DFT results

Ge_Al in RuAl(110) (Al/Ru-terminated, site depth 2.1 Å) by rev-vdW-DF2 -> Ge z-coordinate relative to the top atoms of the clean slab (positive towards vacuum) -2.12 Å, distance of Ge from the ideal lattice position 0.00 Å, Ge–Ru nearest-neighbour distance 2.54 Å, Ge–Al nearest-neighbour distance 3.02 Å, net charge on germanium (Bader partitioning) 0.30 e, largest host-lattice atomic displacement u_max 0.06 Å
one Ge atom in Cu(100) (substitutional site, top surface layer) by rev-vdW-DF2 -> Ge z-coordinate relative to the top atoms of the clean slab (positive towards vacuum) 0.22 Å, distance of Ge from the ideal lattice position 0.22 Å, Ge–Cu nearest-neighbour distance 2.56 Å, net charge on germanium (Bader partitioning) 0.00 e, largest host-lattice atomic displacement u_max 0.04 Å
Ge_Si defect 4.5 Å beneath the Mo/Si-terminated tetragonal MoSi2(110) surface by rev-vdW-DF2 -> Ge z-coordinate relative to the top atoms of the clean slab (positive towards vacuum) -4.54 Å, distance of Ge from the ideal lattice position 0.02 Å, Ge–Mo nearest-neighbour distance 2.62 Å, Ge–Si nearest-neighbour distance 2.63 Å, net charge on germanium (Bader partitioning) -0.16 e, largest host-lattice atomic displacement u_max 0.04 Å
Ge in place of one Mo atom 3.0 Å below the Mo(100) surface by rev-vdW-DF2 -> Ge z-coordinate relative to the top atoms of the clean slab (positive towards vacuum) -3.08 Å, distance of Ge from the ideal lattice position 0.05 Å, Ge–Mo nearest-neighbour distance 2.71 Å, net charge on germanium (Bader partitioning) -0.40 e, largest host-lattice atomic displacement u_max 0.17 Å
Ge in place of one N atom 0.8 Å below the N-terminated ε-TaN(10-11) surface, Ge relaxes off the site by rev-vdW-DF2 -> Ge z-coordinate relative to the top atoms of the clean slab (positive towards vacuum) 0.51 Å, distance of Ge from the ideal lattice position 1.40 Å, Ge–N nearest-neighbour distance 2.38 Å, Ge–Ta nearest-neighbour distance 2.57 Å, net charge on germanium (Bader partitioning) -0.49 e, largest host-lattice atomic displacement u_max 0.19 Å
one Ge atom filling a single Mo vacancy 4.1 Å beneath the Si-terminated (110) facet of Mo3Si by rev-vdW-DF2 -> Ge z-coordinate relative to the top atoms of the clean slab (positive towards vacuum) -4.09 Å, distance of Ge from the ideal lattice position 0.03 Å, Ge–Mo nearest-neighbour distance 2.41 Å, Ge–Si nearest-neighbour distance 2.74 Å, net charge on germanium (Bader partitioning) -0.13 e, largest host-lattice atomic displacement u_max 0.08 Å
Ge_Si in ZrSi2(021) (Si-terminated, top-plane site), axes c < a < b by rev-vdW-DF2 -> Ge z-coordinate relative to the top atoms of the clean slab (positive towards vacuum) 0.11 Å, distance of Ge from the ideal lattice position 0.11 Å, Ge–Si nearest-neighbour distance 2.43 Å, Ge–Zr nearest-neighbour distance 2.86 Å, net charge on germanium (Bader partitioning) -0.69 e, largest host-lattice atomic displacement u_max 0.02 Å
one Ge-for-Al substitution 1.1 Å deep in Al3Ta(110) with Al termination by rev-vdW-DF2 -> Ge z-coordinate relative to the top atoms of the clean slab (positive towards vacuum) -0.94 Å, distance of Ge from the ideal lattice position 0.11 Å, Ge–Ta nearest-neighbour distance 2.68 Å, Ge–Al nearest-neighbour distance 2.74 Å, net charge on germanium (Bader partitioning) -1.04 e, largest host-lattice atomic displacement u_max 0.06 Å
Ge_Al in NiAl(110) (Al/Ni-terminated, site depth 4.2 Å) by rev-vdW-DF2 -> Ge z-coordinate relative to the top atoms of the clean slab (positive towards vacuum) -4.17 Å, distance of Ge from the ideal lattice position 0.01 Å, Ge–Ni nearest-neighbour distance 2.46 Å, Ge–Al nearest-neighbour distance 2.90 Å, net charge on germanium (Bader partitioning) -0.06 e, largest host-lattice atomic displacement u_max 0.04 Å